{"formula": "TaNbAl6", "sg": "C2/m", "xc": "GGA-PBEsol", "bulk modulus [GPa]": 136}
{"formula": "Ga3As2Sb", "sg": "P3m1", "case": "(11-20) surface plane, thickness t = 4.1 Å", "xc": "PBE+D3(BJ)", "electron affinity [eV]": 3.76}
{"formula": "MgZnO2", "sg": "R3m", "case": "(11-20) surface plane, thickness t = 8.1 Å", "xc": "BLYP", "ionization energy [eV]": 5.27}
{"formula": "alpha-SnO", "sg": "P4/nmm", "case": "Sb substituting for Sn, 25% Sb", "xc": "LDA+SOC", "density of states within about 0.4 eV of the Fermi level [states/eV per atom]": 0.223}